Simulation summary

tetragonal AgCaTeF (P4/nmm, No. 129) (ε_[001] = +0.5%, uniaxial) was studied in TASK, where its average electron effective mass equals 0.37 m₀.